Simulation summary

formula; symmetry; system; theory; remark; result
In2Te2Se; Cc; missing Se atom (VSe); r2SCAN+rVV10 with HSE06 band edges; -; "number of unpaired electrons in the 0 charge state 0.00; number of unpaired electrons in the -1 charge state 1; number of unpaired electrons in the -2 charge state 0.00"
BaPdS2; Cmcm; missing S atom (VS); r2SCAN+rVV10 with HSE06 band edges; further charges may be stable; "number of unpaired electrons in the +1 charge state 1; number of unpaired electrons in the 0 charge state 0.00"
PdF4; Fdd2; S on F's site, site 16b at 0.11 0.09 0.78; r2SCAN with HSE06 band edges; further charges may be stable; "number of unpaired electrons in the +1 charge state 2; number of unpaired electrons in the 0 charge state 1"
PdSeO4; C2/c; substitutional Co on the Pd site (CoPd); r2SCAN with HSE06 band edges; -; "number of unpaired electrons in the 0 charge state 3; number of unpaired electrons in the -1 charge state 2; number of unpaired electrons in the -2 charge state 1"
ordered GeSe0.75S0.25; P-1; substitutional N on the Se site (NSe), 2i Wyckoff site with reduced coordinates (0.3, 0.81, 0.85); r2SCAN+rVV10 with HSE06 band edges; further charges may be stable; "number of unpaired electrons in the 0 charge state 1; number of unpaired electrons in the -1 charge state 0.00"
Ba2(BO3)Br; P-3m1; substitutional La on the Ba site (LaBa), crystallographic site 2d, x/a = 1/3, y/b = 2/3, z/c = 0.07; r2SCAN with HSE06 band edges; further charges may be stable; "number of unpaired electrons in the +1 charge state 0.00; number of unpaired electrons in the 0 charge state 1"
α-Sb2Te3; -; interstitial Fe atom (Fe_{i}); r2SCAN+rVV10 with HSE06 band edges; further charges may be stable; "number of unpaired electrons in the +2 charge state 4; number of unpaired electrons in the +1 charge state 3; number of unpaired electrons in the 0 charge state 2"
Na2PbI4; Cmmm; substitutional Li on the Pb site (LiPb); r2SCAN+rVV10 with HSE06 band edges; further charges may be stable; "number of unpaired electrons in the 0 charge state 1; number of unpaired electrons in the -1 charge state 0.00"
Mg2Ge3O8; C2/m; substitutional F on the O site (FO), 8j site at (0.11, 0.23, 0.87); r2SCAN with HSE06 band edges; -; "number of unpaired electrons in the +1 charge state 0.00; number of unpaired electrons in the 0 charge state 1; number of unpaired electrons in the -1 charge state 0.00"
B-Ta2O5; -; substitutional Ga on the Ta site (GaTa); r2SCAN with HSE06 band edges; further charges may be stable; "number of unpaired electrons in the 0 charge state 0.00; number of unpaired electrons in the -1 charge state 1; number of unpaired electrons in the -2 charge state 0.00"
Rb2S2; P-62m; interstitial H atom (H_{i}); r2SCAN+rVV10 with HSE06 band edges; -; "number of unpaired electrons in the +1 charge state 0.00; number of unpaired electrons in the 0 charge state 1; number of unpaired electrons in the -1 charge state 0.00"
Sr3CaO4; Cmmm; N on O's site, site 4h at 0.26 0 0.5; r2SCAN with HSE06 band edges; -; "number of unpaired electrons in the +1 charge state 2; number of unpaired electrons in the 0 charge state 1; number of unpaired electrons in the -1 charge state 0.00"